Relaxed structures from a DFT study of the reaction CH3CH(CH3)OH* → CH3CH(CH3)O* + H* on Mo(110) precovered with 10.7 F per nm²

They can include metastable forms and reference structures, such as a clean host or a free molecule. Learned potentials proposed many of the starting structures, and made any amorphous part.

A slab (F12Mo64), relaxed in rev-vdW-DF2 with the first 32 atoms held:
76
Lattice="10.9074 0 0 -3.6358 10.2836 0 0 0 25" pbc="T T F"
Mo 0 0 6
Mo 2.727 0 6
Mo 5.454 0 6
Mo 8.181 0 6
Mo -0.909 2.571 6
Mo 1.818 2.571 6
Mo 4.545 2.571 6
Mo 7.272 2.571 6
Mo -1.818 5.142 6
Mo 0.909 5.142 6
Mo 3.636 5.142 6
Mo 6.363 5.142 6
Mo -2.727 7.713 6
Mo 0 7.713 6
Mo 2.727 7.713 6
Mo 5.454 7.713 6
Mo 0.909 1.285 8.226
Mo 3.636 1.285 8.226
Mo 6.363 1.285 8.226
Mo 9.089 1.285 8.226
Mo 0 3.856 8.226
Mo 2.727 3.856 8.226
Mo 5.454 3.856 8.226
Mo 8.181 3.856 8.226
Mo -0.909 6.427 8.226
Mo 1.818 6.427 8.226
Mo 4.545 6.427 8.226
Mo 7.272 6.427 8.226
Mo -1.818 8.998 8.226
Mo 0.909 8.998 8.226
Mo 3.636 8.998 8.226
Mo 6.363 8.998 8.226
Mo 0.006 0.011 10.446
Mo 8.179 0.014 10.423
Mo 1.829 2.562 10.424
Mo 0.927 5.136 10.413
Mo 6.377 5.131 10.422
Mo -1.799 5.158 10.45
Mo -0.899 10.276 10.442
Mo 4.565 2.547 10.512
Mo -0.904 2.571 10.488
Mo 7.298 2.556 10.543
Mo 3.652 5.121 10.483
Mo -2.72 7.698 10.49
Mo 0.004 7.719 10.461
Mo 2.725 7.712 10.491
Mo 5.47 7.696 10.492
Mo 1.81 10.276 10.469
Mo 3.577 1.349 12.637
Mo 0.106 3.804 12.575
Mo 2.669 3.859 12.634
Mo 8.122 3.908 12.62
Mo -0.769 6.311 12.6
Mo -1.793 9.036 12.646
Mo 3.631 8.975 12.597
Mo 6.273 9.061 12.573
Mo 6.51 1.112 12.677
Mo 1.003 1.193 12.651
Mo 5.518 3.919 12.702
Mo 4.757 6.238 12.662
Mo 7.377 6.382 12.671
Mo 1.747 6.454 12.656
Mo 0.826 8.928 12.692
Mo 9.159 1.139 12.815
F 9.552 3.25 14.035
F 4.845 8.008 14.048
F 7.557 8.23 14.021
F 4.88 0.507 14.073
F 3.995 3.022 14.085
F 3.054 5.567 14.079
F 2.187 8.119 14.1
F -2.077 6.036 14.227
F -0.176 1.029 14.341
F 6.793 3.514 14.27
F -0.56 8.77 14.306
F 7.789 1.042 14.386
